{"compound": "BC4NbZr5", "space_group": "C2/m", "method": "DFT-PBEsol", "DOS within ~0.4 eV of EF [states/eV per atom]": 0.330, "energy of mixing ΔE_mix (reference states: Zr5NbC5 and Zr5NbB5, both in space group C2/m) [meV atom⁻¹]": -25.41}
{"compound": "intermetallic Zr3Co2Cu3", "space_group": "P31m", "system": "neutral Zr monovacancy, 24-atom cell", "method": "rev-vdW-DF2", "DOS within ~0.4 eV of EF [states/eV per atom]": 0.780}